Calculated properties

Crystal, Case, Theory, Remark, Quadrupole coupling C_Q of ⁶⁷Zn [MHz]
a-InGaZnO₄, "Zn atom (bonded to 4 O; 3.52 Å from the defect) at an O vacancy holding one H (charge +1; as H on metal; the missing O was bonded to 1 In, 1 Ga and 1 Zn; nearest metals Ga at 2.0 Å, Zn at 2.0 Å, In at 2.5 Å, Zn at 3.2 Å and In at 3.4 Å)", HSE06 on r2SCAN geometries, such values missed their lab check; a learned potential made the glass, 26.7